At the HSE level, Au replacing Si in 4H-carborundum (P6₃mc) (4H polytype, charge -2, spin 1/2, on the hexagonal site of Si, about Cs symmetry, nucleus: Si with 4 C at 1.80 to 1.91 Å, 3.07 Å from the atom with the most spin, mean of 2 alike) shows a N↑ − N↓ in the atom's Voronoi cell of 0.008 electrons, a s-orbital spin population in the atom's PAW sphere of 0.001 electrons, a Np↑ − Np↓ in the atom's PAW sphere of 0.001 electrons and an integrated d spin density inside the atomic PAW sphere of 0.002 electrons.

According to PBEsol on HSE06 geometries, F on O's site next to Si on Hf's site in HfSiO4 (I41/amd) (charge 0, spin 1/2, about C1 symmetry, nucleus: Si with 3 O at 1.70 to 1.75 Å, part of the defect and with the most spin) has a N↑ − N↓ in the atom's Voronoi cell of 0.589 electrons.

At the r2SCAN on HSE06 geometries level, Te replacing O in monoclinic zirconium oxide (charge -1, spin 1/2, on the O site with 3 Zr at a mean 2.09 Å, about C1 symmetry, nucleus: Zr with 7 O at 2.04 to 2.39 Å and 1 Te at 3.41 Å, 4.12 Å from the atom with the most spin) shows a N↑ − N↓ in the atom's Voronoi cell of 0.032 electrons.

At the PBEsol on HSE06 geometries level, Fe replacing Si in zinc blende Si₀.₅Ge₀.₅ (an ordered alloy, charge -2, spin 2, about Td symmetry, nucleus: Ge with 4 Si at 2.40 Å, 9.09 Å from the atom with the most spin, mean of 12 alike) (remark: a mean over unlike nuclei or directions) shows a N↑ − N↓ in the atom's Voronoi cell of 0.001 electrons.

According to DD-PBE0 on HSE06 geometries, a complex of F replacing O and F replacing O in cubic yttrium(III) oxide (charge -1, spin 1/2, about C1 symmetry, nucleus: Y with 6 O at 2.24 to 2.37 Å, 3.74 Å from the atom with the most spin) has a N↑ − N↓ in the atom's Voronoi cell of 0.121 electrons.

According to DD-PBE0 on HSE06 geometries, a complex of Zr replacing Hf and N replacing O in monoclinic hafnium dioxide (P2₁/c) (charge 0, spin 1/2, on the O site with 3 Hf at a mean 2.08 Å, about C1 symmetry, nucleus: Hf with 6 O at 2.04 to 2.23 Å and 1 N at 2.10 Å, 2.1 Å from the atom with the most spin) (remark: this charge is never the stable one) has a N↑ − N↓ in the atom's Voronoi cell of -0.002 electrons.

According to DD-PBE0 on HSE06 geometries, Ga on Si's site next to interstitial Co in diamond cubic Si (Fd-3m) (charge 0, spin 1, about C3v symmetry, nucleus: Si with 4 Si at 2.35 to 2.36 Å, 4.52 Å from the atom with the most spin, mean of 3 alike) has a N↑ − N↓ in the atom's Voronoi cell of 0.007 electrons.

According to HSE, Ag replacing Al in alpha-aluminium oxide (R-3c) (charge -1, spin 1/2, about C1 symmetry, nucleus: Ag with 6 O at 2.02 to 2.31 Å, part of the defect and with the most spin) has a N↑ − N↓ in the atom's Voronoi cell of 0.541 electrons, a s-orbital spin population in the atom's PAW sphere of -0.003 electrons, a Np↑ − Np↓ in the atom's PAW sphere of -0.002 electrons and an integrated d spin density inside the atomic PAW sphere of 0.551 electrons.

According to HSE, Pd replacing Ti in tetragonal strontium titanium oxide (charge -2, spin 1, about Ci symmetry, nucleus: Pd with 6 O at 2.12 Å, part of the defect and with the most spin) (remark: some of the distortion may be the host's own) has a N↑ − N↓ in the atom's Voronoi cell of 1.388 electrons, a s-orbital spin population in the atom's PAW sphere of -0.001 electrons, a Np↑ − Np↓ in the atom's PAW sphere of -0.004 electrons and an integrated d spin density inside the atomic PAW sphere of 1.395 electrons.

At the PBEsol on HSE06 geometries level, a complex of interstitial O and Zr replacing La in hexagonal lanthanum(III) oxide (charge 0, spin 1/2, about Cs symmetry, nucleus: La with 7 O at 2.37 to 2.72 Å, 2.42 Å from the atom with the most spin) (remark: this charge is never the stable one) shows a N↑ − N↓ in the atom's Voronoi cell of 0.019 electrons.

According to PBEsol on HSE06 geometries, a H interstitial defect in diamond-cubic germanium (at the measured lattice, charge 0, spin 1/2, about D3d symmetry, nucleus: Ge with 4 Ge at 2.45 Å, 6.95 Å from the atom with the most spin, mean of 6 alike) (remark: this charge is never the stable one; probably depends on the cell's size) has a N↑ − N↓ in the atom's Voronoi cell of 0.004 electrons.

According to r2SCAN on HSE06 geometries, P on Si's site next to Sn on Si's site in alpha-quartz SiO2 (P3221) (charge 0, spin 1/2, about C1 symmetry, nucleus: P with 4 O at 1.49 to 1.55 Å, part of the defect, 3.19 Å from the atom with the most spin) has a N↑ − N↓ in the atom's Voronoi cell of 0.005 electrons.